Computed values

r2SCAN run on Ca2GeN (space group Cmcm) finished: permittivity at 633 nm (ε1) = 4.3, permittivity at 633 nm (ε2) = 6.5
r2SCAN run on Ga2Pd4MgSc (space group P4/mmm, No. 123) finished: permittivity at 633 nm (ε1) = -1.1, permittivity at 633 nm (ε2) = 11
r2SCAN run on CuNiCo2N (space group P4/mmm, No. 123) finished: permittivity at 633 nm (ε1) = -0.16, permittivity at 633 nm (ε2) = 17
r2SCAN run on VScC2 (space group P6_3/mmc, No. 194) finished: permittivity at 633 nm (ε1) = 1.5, permittivity at 633 nm (ε2) = 10
r2SCAN run on ordered Hf0.5Zr1.5Se3 (space group C2/m, No. 12) finished: permittivity at 633 nm (ε1) = 0.12, permittivity at 633 nm (ε2) = 4.8
r2SCAN run on InPt2Ca3 (space group Immm, No. 71) finished: permittivity at 633 nm (ε1) = -2.1, permittivity at 633 nm (ε2) = 9.8
r2SCAN run on MgNi2Cu3 (space group P6/mmm) finished: permittivity at 633 nm (ε1) = -4.7, permittivity at 633 nm (ε2) = 14
r2SCAN run on OsLaGe3 (space group I4mm, No. 107) finished: permittivity at 633 nm (ε1) = 5.9, permittivity at 633 nm (ε2) = 30